{"compound": "bixbyite In2O3", "space_group": "Ia-3", "system": "N on O's site next to Zn on In's site, charge +1, spin 1/2, on the In site with 6 O at a mean 2.19 Å, about C1 symmetry, nucleus: In with 5 O at 2.09 to 2.19 Å, 3.44 Å from the atom with the most spin", "method": "DD-PBE0 on HSE06 geometries", "remark": "the isotropic part lacks core polarization", "¹¹⁵In isotropic hyperfine constant [MHz]": -9.24, "b(¹¹⁵In) (A∥ = a + 2b) [MHz]": 1.57}